r2SCAN+D3(BJ) predicts that a nanosheet of monoclinic Bi2SSeI2 (Pm) (N = 3 layers) (remark: doubtful) has an electron affinity χ of 4.40 eV.
PET-OMat-S (machine-learned potential) gives substitutional Ga on the Si site in tetragonal manganese aluminum silicide (Mn2AlSi) (P4/mmm) (site fraction 1/8) an energy of substitution of 0.89 eV.
DFT (r2SCAN) predicts that hexagonal UPt2Sn intermetallic (P63/mmc) has a magnetic moment per atom of 0.44 μB per atom.
SevenNet-0 (machine-learned potential) predicts that Y6N5F (C2/m) has a formation enthalpy of -1.90 eV/atom.
DFT (r2SCAN) predicts that a slab model of the (010) surface of Ru3Ga2Al intermetallic (approx. thickness: 13 Å, orientation: {110} (parent cubic basis)) has a WF of 4.69 eV.
optB86b-vdW gives cubic rhodium platinum germanide (RhPtGe) (F-43m) a theoretical VBM–CBM gap of 0.00 eV.
r2SCAN+D3(BJ)+SOC gives a neutral Cd-on-Mg antisite (site 2 of 2) in Mg2CdZn5O8 (P3m1) (48-atom cell, from the pure elements) (remark: doubtful: it includes the strain energy of another functional's geometry) a defect formation energy of 3.50 eV.
BEEF-vdW predicts that orthorhombic Sc4AsS2 (Cmcm) has a density of states N(E) averaged over approximately E_F ± 0.4 eV of 0.619 states/eV per atom.
r2SCAN+SOC predicts that substitutional Zr on the Ta site in orthorhombic TiTaCo5Pt intermetallic (Pmm2) (site fraction 1/4) has a density of states N(E) averaged over approximately E_F ± 0.4 eV of 0.862 states/eV per atom.
HSE03 gives tetragonal Mg4AgIn5 intermetallic (P4/mmm) a theoretical VBM–CBM gap of 0.00 eV.
MACE-MPA-0 (machine-learned potential) gives orthorhombic Pt5Ag3 intermetallic (Cmmm) a bulk modulus of 160 GPa.
GW (G0W0 from r2SCAN) gives a neutral Si monovacancy in tetragonal Mg2SiTe4 (I-42m) (periodic cell with 56 atoms) a theoretical largest energy gap near the Fermi level of 1.940 eV and a theoretical HOMO-LUMO gap of 1.940 eV.